{"compound": "Cu₄Tm₃Ge₄", "space_group": "Immm, No. 71", "method": "r2SCAN meta-GGA", "maximum ρλ over the transport axes [×10⁻¹⁶ Ω m²]": 45.9}